DFT results

Ruddlesden–Popper Sr4Ti3O10, zirconium replacing strontium (9-fold site), 25% Zr by DFT-r2SCAN => a-axis length 3.908 angstrom, lattice constant c 27.61 angstrom, average distance from the dopant site to its 9 nearest neighbors 2.478 angstrom, change in cell volume per atom -1.766 %